Calculated properties

With HSE06 hybrid DFT, we obtain for Mn<sub>2</sub>PCl (space group #156) (in the ferromagnetic phase) a net spin moment of 1.9 μ_B/atom.